Calculated properties

## loss of one H atom from adsorbed SiHI to the surface, forming SiI* and H*, on Si-terminated CoSi₂(111)
optB88-vdW//rev-vdW-DF2 results
remark: the same calculation in rev-vdW-DF2 missed its lab check
ETS − EIS, with the adsorbed reactant as initial state: 0.75 eV

## amorphous Al₂O₃ film with TaN(001) top and bottom electrodes and 4.8 × 10¹⁴ cm⁻² of extra oxygen, Al atom (bonded to 5 O at 1.74 to 2.14 Å; 5.4 Å into the amorphous Al2O3 from the electrode's outer plane) in a stack
LAK ΔSCF on r²SCAN geometries results
remark: atoms' shifts narrowly missed their lab check; one small model of the interface; the stack has a lower, rebuilt form; the oxide's binding energies are probably too high
Fermi-level-referenced Al 2p binding energy (calibrated with one measured line): 76.14 eV

## sublimation Zn4(C6H10NO2)4(Me)4(s) → Zn4(C6H10NO2)4(Me)4(g) (C6H10NO2 has SMILES O=C([O-])N1CCCCC1), molecular crystal, space group P42/n, Z = 2 in the primitive cell
r²SCAN+rVV10//rev-vdW-DF2 results
remark: the same calculation in rev-vdW-DF2 missed its lab check on differences between like compounds
energy of sublimation in the static-lattice approximation: 205.7 kJ mol⁻¹
enthalpy of sublimation at 298 K, estimated as the static sublimation energy minus 2RT: 200.8 kJ mol⁻¹

## polar Pca2₁ phase of Hf₀.₅Zr₀.₅O₂ with 6.25 cat.% Lu and compensating vacancies on 1.56% of O sites, (001) film, equibiaxial strain -2%, one SQS realization, cell contents Hf₁₅Zr₁₅Lu₂O₆₃
r²SCAN+rVV10 results
effective coordination number (ECN) of Lu: 6.3
mean bond length at Lu sites: 2.198 Å
effective coordination number (ECN) of Hf: 6.7
mean bond length at Hf sites: 2.115 Å
effective coordination number (ECN) of Zr: 6.7
mean bond length at Zr sites: 2.127 Å

## bare Mo(110), ordered monolayer of the phosphonic acid C18H39O3P (R-PO(OH)2 → RPO3H* + ½ H2, R = octadecyl), 3.58 molecules per nm², 1 per cell
rev-vdW-DF2 results
remark: this kind of calculation missed its lab check
height of the monolayer's topmost atom above that of the uncoated surface, excluding hydrogen atoms: 18.2 Å

## Cu₈₀N₂₀ in the amorphous state, formed by rapid cooling of the melt
PBEsol results
remark: some light atoms bonded to each other; partly a metal with trapped N2 molecules; its elements have begun to separate, so it may depend on the cell's size; not fully relaxed; a learned potential made the glass
mass density: 7.47 g/cm^3

## H-covered Ge(111), reaction SiH2Cl2(g) + H* → SiHCl2* + H2(g) (exchange with a surface group; the two bonds swap partners) at a surface Ge atom, A = 1.25 nm² per surface cell
ωB97M-V//r²SCAN+rVV10 with a CCSD(T) cluster correction results
remark: not checked against measurements
activation barrier from the adsorbed state: 2.58 eV
energy of the transition state above the separated reactants: 2.31 eV
barrier for the back reaction of the adsorbed products: 2.77 eV
effective energy barrier including the desorption step (largest climb from any state to any later state): 2.58 eV

## reaction Ru(CH3C(CH)C(CH2)CH3)(CO)3* → Ru(CO)3* + CH3C(CH)C(CH2)CH3* on Ru/Si-terminated CsCl-type RuSi(110)
rev-vdW-DF2 results
remark: the barrier may be too low, as DFT didn't follow the whole path
TS Ru···C distance (bond cleavage): 2.86 Å
abs(ν_imag) at the TS, rigid slab: 38 cm⁻¹
net Bader charge on the adsorbate in the activated complex: -0.95 e
zero-point vibrational energy correction to the forward reaction barrier: -0.01 eV